PET-OMAD-S (machine-learned potential) run on AuInPd2 (Pmm2) finished: isotropic shear modulus μ (Hill approximation) = 35.02 GPa, Young's modulus (Voigt–Reuss–Hill average) = 97.45 GPa, VRH Poisson's ratio = 0.391, longitudinal wave velocity of the polycrystalline aggregate = 3.845 km/s, polycrystalline transverse sound velocity = 1.625 km/s, Debye temperature ΘD from the average sound velocity = 215.2 K
SOGGA11 run on SrAlGaSe4 (Ama2) finished: CBM effective mass = 0.68 m_e